DFT results

According to WC, cubic LuH2 has a formation energy of -0.74 eV per atom. In experiments on LuH2 (Fm-3m), the formation enthalpy is -208 kJ/mol. At the HSE level, ordered Sn0.5Ge0.5P (I-42d, No. 122) shows a formation energy of 0.20 eV per atom. At the GGA-PBEsol level, Ba2TlAlO5 (Imma, No. 74) shows a formation energy of -2.32 eV per atom. At the BLYP level, Li6PO5I (F-43m) (remark: doubtful: it includes the strain energy of another functional's geometry) shows a formation energy of -2.21 eV per atom. At the SevenNet-l3i5 (machine-learned potential) level, Cs3SO4F (P-43m, No. 215) shows a formation energy of -2.04 eV per atom. At the GGA-PBEsol level, ordered Pd5Zn0.5Hg0.5 (C2/m, No. 12) shows a formation energy of -0.17 eV per atom. According to GGA-PBEsol, LiFeHf2O6 (R3, No. 146) (remark: doubtful: two programs disagree under PBEsol) has a formation energy of -2.65 eV per atom. According to AM05, ordered LiAlSe1.5Te0.5 (C2, No. 5) (remark: doubtful: it includes the strain energy of another functional's geometry) has a formation energy of -0.93 eV per atom.